DFT results

Crystal & Symmetry & System & lab value & Theory & Remark & Result \\
\hline
CuZn3InS5 & P1 & Sn on In's site, site 1a at 1.0 0.6 0.2, in the growth that favours it most & - & r2SCAN with HSE06 band edges & - & formation energy with the Fermi level at midgap 0.56 eV \\
AlBa$_2$O$_6$Sb(1 0 0) slab & Fm$\bar{3}$m, no. 225 & outermost layer AlSbO$_4$, subsurface Ba$_2$O$_2$, from the bulk band edges & - & HSE & - & VBM depth below vacuum 7.32 eV \\
Sr2V2O7 & C2/m & Ni on V's site & - & HSE & - & (2+/+) level relative to the valence band maximum 0.83 eV; (2+/+) level's depth below the conduction band minimum 4.06 eV; (+/0) level relative to the valence band maximum 1.44 eV; (+/0) level's depth below the conduction band minimum 3.45 eV; (0/−) level relative to the valence band maximum 2.00 eV; (0/−) level's depth below the conduction band minimum 2.90 eV \\
B$_3$Ge(0 1 1) slab & Imma, no. 74 & outermost layer 2 B, subsurface B3Ge, from the bulk band edges & - & HSE & - & electron affinity (EA) 4.09 eV \\
polar orthorhombic hafnium oxide & Pca2$_1$, no. 29 & F$_\text{O}$–Vac$_\text{Hf}$ complex & - & PBE0 & F_O–v_Hf can rearrange into a lower defect & (−/3−) level relative to the valence band maximum 2.11 eV \\
AlCrO$_6$Sb(1 0 0) slab & P4$_2$nm, no. 102 & outermost layer 3 O, subsurface AlCrSb, from the bulk band edges & - & HSE & - & electron affinity (EA) 6.80 eV \\
Bi$_2$SSe$_2$ & R3m, no. 160 & F$_\text{Se}$, 3a (0, 0, 0.39) & - & r2SCAN+rVV10 with HSE06 band edges & - & (+/0) level relative to the valence band maximum 1.11 eV; (+/0) level's depth below the conduction band minimum 0.00 eV \\
Br$_6$Na$_2$Zr & P$\bar{3}$1m, no. 162 & - & - & HSE & - & calculated 1L band gap 4.20 eV \\
ordered In$_{0.5}$Al$_{0.5}$P & P$\bar{4}$m2, no. 115 & Vac$_\text{In}$, in the growth limit that most favours this defect & - & r2SCAN with HSE06 band edges & - & E$_{form}$ at the VBM (q = +3) 1.51 eV; E$_{form}$ at the VBM (q = +2) 2.21 eV; E$_{form}$ at the VBM (q = +1) 2.65 eV; E$_{form}$ at the VBM (q = 0) 3.94 eV; E$_{form}$ at the VBM (q = -1) 4.57 eV; E$_{form}$ at the VBM (q = -2) 5.60 eV \\
CdMg$_2$Te$_5$Zn$_2$ & I$\bar{4}$m2, no. 119 & N$_\text{Te}$, Wyck. 2c, x/a = 0, y/b = 0.5, z/c = 0.25 & - & DD-RSH-CAM & - & (0/−) level relative to the valence band maximum 0.12 eV; (0/−) level's depth below the conduction band minimum 2.76 eV \\
Li$_2$RhF$_6$ (lithium hexafluororhodate(IV)) & P4$_2$/mnm, no. 136 & Vac$_\text{F}^{×}$, Wyckoff 8j, x = 0.3, y = 0.3, z = 0.34, fluorine-rich growth & - & r²SCAN & - & defect formation energy without geometry optimisation 3.62 eV; ΔM$_{net}$ -1 μ_B \\
CrS$_3$Sm(1 0 0) slab & Pnma, no. 62 & outermost layer S, subsurface Sm & - & r²SCAN & - & displacement of surface sulfur atoms away from the middle of the slab 0.13 Å \\
CsHoK$_2$O$_8$P$_2$ & P$\bar{3}$m1, no. 164 & N$_\text{O}$, Wyck. 6i, x/a = 0.18, y/b = 0.82, z/c = 0.66 & - & HSE & 4f levels left out & (+/0) level relative to the valence band maximum 1.12 eV; (+/0) level's depth below the conduction band minimum 5.69 eV; (0/−) level relative to the valence band maximum 2.69 eV; (0/−) level's depth below the conduction band minimum 4.11 eV \\
AlRh$_4$SnZn$_2$(1 0 1) slab & P4/mmm, no. 123 & outermost layer 2 Zn, subsurface 2 Rh & - & r²SCAN & - & work function Φ 4.28 eV \\
InNbO$_6$Sr$_2$ & P2$_1$/c, no. 14 & Cr$_\text{Nb}$ & - & HSE & further charges may be stable & (+/0) level relative to the valence band maximum 0.84 eV; (+/0) level's depth below the conduction band minimum 4.43 eV; (0/−) level relative to the valence band maximum 1.48 eV; (0/−) level's depth below the conduction band minimum 3.80 eV; (−/2−) level relative to the valence band maximum 2.52 eV; (−/2−) level's depth below the conduction band minimum 2.76 eV \\
fluoro-tremolite Ca$_2$F$_2$Mg$_5$O$_{22}$Si$_8$(0 1 0) slab & - & outermost layer a half-occupied layer of O, subsurface Ca, from the bulk band edges & - & HSE & - & electron affinity (EA) 1.53 eV \\
Li$_2$IBr·2H$_2$O & Pmm2, no. 25 & - & - & r2SCAN+rVV10 & - & exfoliation energy normalised by in-plane area 37.7 meV/Å²; E$_{exf}$ per atom 96 meV per atom; electrostatic potential step across the monolayer 0.68 eV; layer thickness between outermost atomic planes 3.88 Å; bulk layer spacing d 5.43 Å \\
Na4AuTl & Fmmm & (001) surface, ending in half a plane of Na over Tl & - & r²SCAN & - & work function Φ 2.60 eV \\
wurtzite gallium nitride & P6$_3$mc, no. 186 & As$_\text{N}$–H$_\text{i}$ complex & - & HSE & - & binding energy for Fermi energy at the valence band edge (isolated defects minus complex) -0.32 eV; binding energy for Fermi energy at mid-gap (isolated defects minus complex) 0.09 eV; binding energy for Fermi energy at the conduction band edge (isolated defects minus complex) 0.41 eV; binding energy for neutral pair from neutral constituents (isolated defects minus complex) 0.09 eV \\
CsCl-type MgRh(1 1 1) slab & - & outermost layer Rh, subsurface Mg & - & r²SCAN & - & work function Φ 4.37 eV \\
ordered CdTe$_{0.2}$S$_{0.8}$ & I$\bar{4}$m2, no. 119 & In$_\text{Cd}$, 4e site at (0, 0, 0.19), most favorable growth conditions for the defect & - & r2SCAN+rVV10 with HSE06 band edges & - & formation energy with the Fermi level at midgap -0.26 eV \\
CaF$_8$Sb$_2$(1 1 0) slab & C2/m, no. 12 & outermost layer F, subsurface F and Sb, from the bulk band edges & - & HSE & - & VBM depth below vacuum 7.00 eV \\
YIrAl & Pnma & (101) surface, ending in YIr over Y & - & r²SCAN & - & work function Φ 3.21 eV \\
VO2 & Pca21 & (010) surface, ending in O over V, O and O, from the bulk band edges & - & HSE & - & electron affinity (EA) 5.91 eV \\
Al$_{12}$Mo(2 1 1) slab & Im$\bar{3}$, no. 204 & outermost layer 2 Al, subsurface Al and, on the other side, outermost layer Al, subsurface Al, Al and Al & - & r²SCAN & - & mean surface energy γ 1.38 J/m²; isotropic part of the mean tensile surface stress 0.7 N/m \\
Mg3WN4 & Pmn21 & W on N's site, site 2a at 0 0.83 0.14, in the growth that favours it most & - & r2SCAN with HSE06 band edges & further charges may be stable & E$_{form}$ at the VBM (q = +1) 4.84 eV; E$_{form}$ at the VBM (q = 0) 8.49 eV; E$_{form}$ at the VBM (q = -1) 11.73 eV; E$_{form}$ at the VBM (q = -2) 15.76 eV; E$_{form}$ at the VBM (q = -3) 20.42 eV \\
AuNb(1 1 0) slab & Cmme, no. 67 & outermost layer AuNb, subsurface AuNb & - & r²SCAN & - & tensile surface stress τ averaged over in-plane directions 2.4 N/m \\
BaZrO$_3$ (barium zirconate) & I4/mcm, no. 140 & K$_\text{Ba}$ & - & r2SCAN with HSE06 band edges & - & number of unpaired spins in charge state +1 0.00; number of unpaired spins in charge state 0 1; number of unpaired spins in charge state -1 0.00 \\
AgNiS$_3$Sb & P2$_1$2$_1$2$_1$, no. 19 & Vac$_\text{Ag}$ & - & r2SCAN with HSE06 band edges & further charges may be stable & (0/−) level relative to the valence band maximum 0.07 eV; (0/−) level's depth below the conduction band minimum 1.66 eV \\
27R-silicon carbide & R3m, no. 160 & Al$_\text{Si}$, 3a (0, 0, 0.44) & SiC (6H, P63mc): defect level above the valence band = 220 meV (for Al, 300 to 1300 K, acceptor, acceptor density 2e19 cm-3, Hall data); SiC (phase not stated): defect level above the valence band = 0.27 eV (for Al, acceptor, thermal ionization energy, first of three centers) & r2SCAN with HSE06 band edges & further charges may be stable & (0/−) level relative to the valence band maximum 0.53 eV; (0/−) level's depth below the conduction band minimum 2.39 eV \\
Bi$_4$Pd$_4$Sr$_3$(1 0 0) slab & Immm, no. 71 & outermost layer Bi4Pd4Sr3, subsurface Bi4Pd4Sr3 & - & r2SCAN+rVV10 & - & work function Φ 3.54 eV \\
B$_3$Nb$_2$(1 3 1) slab & Cmcm, no. 63 & outermost layer B, subsurface B and Nb & - & r²SCAN & - & tensile surface stress τ averaged over in-plane directions 4.1 N/m \\